DFT results

Q: What does PBEsol+D3(BJ) give for Mg2Zn2S3Te (space group R3m) (+1.5% biaxial strain in the (0001) plane)?
A: The strain energy is 3.334 meV per atom and the mean in-plane stress σ_∥ (positive = tensile) is 1.619 GPa.